| Crystal | Space group | Case | Method | Remark | Result |
|---|---|---|---|---|---|
| NC–Si–O–Si(NH)–Br dimer under +1.5% strain | - | - | VASP (PBE, half hole) | - | ΔEB(N 1s) -0.94 eV; ΔBE(Si 2p, right atom) 1.55 eV |
| Mg10Pd11Au2 | No. 139 | - | DFT (r2SCAN) | - | volume 15.8 Å³/atom |
| ZnGa7Te8 | R3m | (0001) surface | DFT (r2SCAN) | - | γ_surf 0.05 J/m² |
| ScInF6 | No. 148 | gap: HSE06, wavelength: 589, thickness: 500 | an independent-particle absorption spectrum (r2SCAN+rVV10, shifted to HSE06's gap) | - | theoretical optical absorption edge minus bandgap 0.18 eV; spread in the absorption edge across light polarizations 0.09 eV; α(589 nm) 0.00 per μm; theoretical maximum solar cell efficiency for a film 500 nm thick 0.0 %; νd 79.3 |
| Y5IrPt2As2 | Cmcm | - | r2SCAN+rVV10 | - | volume 22.9 Å³/atom |
| Hf2MnInPb2 | No. 123 | - | DFT (r2SCAN) | - | volumetric mass density 10.59 g/cm³; E_coh 3.97 eV atom⁻¹; electronic density of states at the Fermi level N(EF) 0.553 per eV per atom |
| microporous SiO2 (IZA code ATO) at 310 K under a pressure of 8 bar | - | undiluted CF4 feed | VASP (PBE-TS) | - | isosteric heat of adsorption (Qst) 42.4 kJ mol⁻¹; activation barrier for intracrystalline diffusion 1.14 RT |
| MoSe2 (dopant: Nb, doping density: 10^20.7/cm³, growth: 1100 °C at anion share 0.72) | - | - | VASP (PBEsol with hybrid band edges) | in holes, at the solubility limit | log10 of the doping limit in cm⁻³ 20.77 |
| HfO2: monoclinic HfO2 with 1 C and 1 F added, and 3 O removed, in charge state −1, structure e08188 | - | - | Our DFT code (PBEsol) | - | net change in energy since the start -0.60 eV |
| CdTaF7 | Cmcm | - | hybrid DFT (HSE06) | - | theoretical electronic band gap 7.21 eV |
| Ra2ScAlO5 | No. 74 | - | DFT (r2SCAN) | - | theoretical minimum direct energy gap 3.60 eV |
| Lu2NiPdAl4 | No. 38 | spin-paired calculation | DFT (r2SCAN) | - | volumetric mass density 7.39 g/cm³; E_coh 4.72 eV atom⁻¹; electronic density of states at the Fermi level N(EF) 0.381 per eV per atom |
| PrP5 | No. 11 | - | DFT (r2SCAN) | 4f moments left out | magnetization M 0.00 μB/atom |
| KZrRh5As2 | No. 123 | - | DFT-PBE | - | enthalpy of formation -0.54 eV atom⁻¹ |
| benitoite-type BaSi4O9 | - | - | DFT-PBEsol | - | theoretical minimum direct energy gap 4.68 eV |
| Li3LuBr6 | No. 5 | - | r2SCAN+rVV10 | - | volume 25.1 Å³/atom |
| PbSnP2S6 | No. 4 | - | HSE06+D3 | - | enthalpy of formation -0.48 eV atom⁻¹ |
| GaN: GaN with 2 C added and 1 N removed, structure 2b6ed6 | - | - | Our DFT code (PBEsol) | - | net change in energy since the start -0.49 eV |
| tetragonal WSi2 | - | - | DFT (LDA) | - | magnetization M 0.00 μB/atom |
| Ag2BiSbO6 | No. 146 | - | DFT (r2SCAN) | - | volumetric mass density 7.46 g/cm³; decomposition energy ΔEd (compound minus competing phases) 84 meV/atom; E_coh 3.62 eV atom⁻¹ |
| Ba3WO6 | No. 225 | - | DFT (r2SCAN) | - | volume 17.3 Å³/atom |
| Ba2P2O7 | C2/c | - | DD-r2SCANH with spin-orbit coupling | - | theoretical electronic band gap 9.15 eV |
| Ca2OsH6 | No. 164 | - | DFT (r2SCAN) | - | volumetric mass density 4.86 g/cm³; E_coh 3.48 eV atom⁻¹ |
| Ca2ScNbSb2 | No. 115 | (001) face | r2SCAN+rVV10 | - | E_vac − EF 2.38 eV |